Computed values

Task: estimate the r2SCAN+SOC result for CaIn2PbI3Br3 [P1].
Answer: hole effective mass (harmonic mean over directions) 1.105 m₀

Q: What does PBEsol give for Ca3PbF8 [Pm-3m]?
A: The hole effective mass (harmonic mean over directions) is 2.220 m₀, the G_Hill is 35.18 GPa, the polycrystalline Young's modulus (Hill) is 92.61 GPa, the highest zone-center phonon frequency of the computed cell is 389.1 cm^-1, the mixing enthalpy with respect to Fm3̄m CaF₂ and Fm3̄m PbF₂ is 16.72 meV atom⁻¹ and the Poisson's ratio from the Hill-averaged bulk and shear moduli is 0.316.

Task: estimate the LDA result for Lu₂Cl₃I₃ [P6̄, hexagonal].
Answer: hole effective mass (harmonic mean over directions) 0.408 m₀

Task: estimate the r2SCAN+D3(BJ) result for PdO₂ (palladium dioxide) [P3̄m1, trigonal].
Answer: hole effective mass (harmonic mean over directions) 3.365 m₀